We ran SevenNet-l3i5 (machine-learned potential) on AuAsSSe in R3m (at 3 GPa) and found that its V/N is 23.1 A^3/atom. We ran MACE-MPA-0 (machine-learned potential) on GeSiSb2O in Cc and found that its V/N is 25.5 A^3/atom. We ran PBE on C3Hf2Zr in Cmcm, No. 63 (-0.8% biaxial strain parallel to (001)) and found that its V/N is 12.6 A^3/atom. We ran GFN1-xTB (tight binding) on Si13Sn in R3, No. 146 and found that its V/N is 22.5 A^3/atom. When Ba2O6ScTa in Pmm2, No. 25 is calculated with PBE, the V/N is 14.4 A^3/atom. When CaO9Sr2Ta3 in Cmmm, No. 65 is calculated with PBE, the V/N is 13.3 A^3/atom. When Pt3Zn3Sn2 in Pmm2 (-1% biaxial strain in the (010) plane) is calculated with PET-MAD-S 1.6 (machine-learned potential), the V/N is 17.1 A^3/atom. We ran PET-OMat-S+D3(BJ) (machine-learned potential) on WMoSe4 in Pmmn (+0.5% biaxial strain in the (010) plane) and found that its V/N is 20.0 A^3/atom.